With PBEsol, we obtain for a (110)-oriented surface of NbV2In intermetallic [Fm-3m] a surface energy of 2.19 J/m².
Calculations on the B2 TiCo(111) surface [Pm-3m] with r2SCAN yield a surface energy of 2.71 J/m².
With r2SCAN, we obtain for a (112)-oriented surface of bismuth indium oxide BiInO3 [C2/c] a surface energy of 0.93 J/m².
With r²SCAN+rVV10, we obtain for a (10-2)-oriented surface of silver manganese aluminum telluride AgMn2AlTe4 [C2] a surface energy of 0.58 J/m².
With r2SCAN, we obtain for the (001) surface of ScCoPdSn [P4/nmm] a surface energy of 1.45 J/m².
With r2SCAN, we obtain for the (110) surface of PtHg [P4/n] a surface energy of 0.80 J/m².
Calculations on a (001)-oriented surface of thorium selenide Th2Se3 [P-4m2] with r2SCAN yield a surface energy of 0.55 J/m².
Calculations on a (211)-oriented surface of Co4ZnGa3 intermetallic [Im-3m] with r2SCAN yield a surface energy of 1.97 J/m².
Calculations on a (111)-oriented surface of LiNbRu2 intermetallic [Fm-3m] with r2SCAN yield a surface energy of 2.22 J/m².
Calculations on the tetragonal LiYO2(101) surface with r2SCAN yield a surface energy of 0.90 J/m².
With r²SCAN+rVV10, we obtain for a (100)-oriented surface of magnesium indium telluride Mg3In4Te9 [C2] a surface energy of 0.49 J/m².
Calculations on the (100) surface of CsFeSe2 [C2/m] with r²SCAN+rVV10 yield a surface energy of 0.25 J/m².
Calculations on a (110)-oriented surface of silver nickel palladium selenide Ag3NiPd6Se8 [P1] with r2SCAN yield a surface energy of 0.68 J/m².
With r²SCAN+rVV10, we obtain for the TeS2(0001) surface [P-3m1] a surface energy of 0.16 J/m².
With r2SCAN, we obtain for a (310)-oriented surface of lutetium nickel oxide LuNi7O12 [Im-3] a surface energy of 1.72 J/m².
Calculations on a (011)-oriented surface of manganese titanium oxide MnTiO4 [Pmn21] with r²SCAN+U (remark: may be polar) yield a surface energy of 1.40 J/m².
Calculations on the CrB-type MnB(101) surface with r2SCAN yield a surface energy of 2.52 J/m².
Calculations on the Tl2BaGeTe4(110) surface [P-421c] with r2SCAN yield a surface energy of 0.17 J/m².
Calculations on the Ba3SiO(100) surface [Pnma] with r²SCAN+rVV10 yield a surface energy of 0.58 J/m².
Calculations on the (0001) surface of NbMn2C2 [R-3m] with r2SCAN yield a surface energy of 1.54 J/m².
Calculations on a (11-23)-oriented surface of tungsten boride W3B [R-3c] with r2SCAN yield a surface energy of 3.02 J/m².
Calculations on a (041)-oriented surface of technetium manganese boride Tc2MnB [Cmcm] with r2SCAN yield a surface energy of 2.60 J/m².
With r²SCAN+U, we obtain for the (012) surface of CaFeO(AsO4) [P212121] (remark: may be polar) a surface energy of 0.81 J/m².
With r2SCAN, we obtain for the (211) surface of CoGa4Al [I4/mcm] (no spin) a surface energy of 1.06 J/m².
Calculations on the (010) surface of Ba4Mn2TaSbO11F [Cmc21] with r2SCAN yield a surface energy of 0.87 J/m².
Calculations on the (001) surface of Nb2WCoB3 [Cmcm] with r2SCAN yield a surface energy of 3.30 J/m².
Calculations on the (210) surface of ZrO2 [Pca21] with r2SCAN yield a surface energy of 1.44 J/m². In the lab, ZrO2 (amorphous) shows a mean surface energy of 0.7 J/m² (surface enthalpy, derived from calorimetric data).
Calculations on a (211)-oriented surface of ScPtZn2 intermetallic [Fm-3m] with r2SCAN yield a surface energy of 1.53 J/m².
Calculations on the (10-11) surface of AgInS2 [R-3m] with r2SCAN yield a surface energy of 0.39 J/m².
Calculations on a (0001)-oriented surface of aluminum chromium oxide Al3CrO6 [R-3] with r2SCAN yield a surface energy of 1.68 J/m².
Calculations on a (131)-oriented surface of Mn2Co3Al intermetallic [Cmmm] with r2SCAN yield a surface energy of 2.20 J/m².
Calculations on the brannerite-type MgV2O6(11-2) surface with r2SCAN yield a surface energy of 0.94 J/m².